Simulation summary

* Ru2 Ta1 Ti1 [P4/mmm], Nb_Ti, 1 of 8 replaced: DFT (r2SCAN) lattice constant a 3.099 Å, lattice constant c 6.319 Å, mean distance from the doped site to its 8 nearest neighbours 2.690 Å, change in volume per atom 0.575 %
* Al1 Cu1(10-10) slab [R-3m], d_slab = 4.8 Å: DFT-PBE mean distance to the nearest neighbour 2.491 Å, distance between the film's outermost nuclei 4.091 Å, shortest distance between two atoms 2.479 Å